First-principles data

Formula  Symmetry  Case  Method  Remark  Result
Ag2 Ba2 Se5 Th1  C2/m  barium-site lanthanum (La_Ba), 1 in every 6 substituted  rev-vdW-DF2  doubtful  net spin moment of the cell 0.498 μB; largest spin moment on one atom 0.076 μB
Al2O3  P63/mmc  neutral Al vacancy (5-fold site), 40-atom cell, Al-rich  DFT (LDA)  doubtful: it includes the strain energy of another functional's geometry  formation energy 12.58 eV
Pb3 S1 Se1 Te2 Zn1  Pm  -  DFT-PBEsol  -  volume 29.5 Å³ per atom
rock salt gallium monotelluride  Fm-3m  gallium-site zinc (Zn_Ga), 1 in every 27 substituted  hybrid DFT (HSE06)  doubtful  substitution energy -0.37 eV